Task: estimate the B3LYP-D4/C-PCM with no outer waters result for [Ga(C4H3O6)(H2O)3] dissolved in water (octahedral, singlet, ligand bound by 1 alcohol O and 2 carboxyl O, protonated at alcohol O; ligand, in any protonation state: L-tartrate).
Answer: bond length from Ga to the ligand's alcohol O 1.891 Å, bond length from Ga to the ligand's carboxyl O 1.988 Å, shortest bond length from Ga to water 2.034 Å and longest bond length from Ga to water 2.063 Å